DFT results

1. CsLi7(P2O7)2 (P-1): r2SCAN+SOC valence-band spin splitting Δv 0.00 meV, spin-splitting coefficient αVB 0.00 eV Å, CB spin splitting 0.00 meV, conduction-band spin-splitting coefficient α 0.00 eV Å
2. K2InP2S7 (C2/m): r2SCAN+SOC valence-band spin splitting Δv 0.00 meV, spin-splitting coefficient αVB 0.00 eV Å, CB spin splitting 0.00 meV, conduction-band spin-splitting coefficient α 0.00 eV Å